First-principles data

Formula, Symmetry, System, Theory, ΔE_sub [eV]
BaIrNiZn, R3m, "Ga substituting for Zn, 1 in 8", HSE06, -0.60